At the r2SCAN meta-GGA level, β-phase Ga2O3 (C2/m) doped on Ga sites to Pb/(Pb + Ga) = 1.67 at.% (6.3×10²⁰ Pb atoms/cm³) (uncharged dopants in a regular array, each next to 6 oxygen atoms, r2SCAN lattice as before doping, mirror-only site symmetry, SOC ignored) (remark: not checked against measurements; another form is close in energy, and other methods may prefer it) shows a calculated mean energy of the minority-spin Pb s level in the gap (above the valence band edge) of 2.74 eV, a calculated bottom of the minority-spin Pb s level in the gap (above the valence band edge) of 2.50 eV, a calculated top of the minority-spin Pb s level in the gap (above the valence band edge) of 2.79 eV, a filling of the minority-spin Pb s level in the gap of 0.0 % and a share on Pb of the minority-spin Pb s level in the gap of 35 %.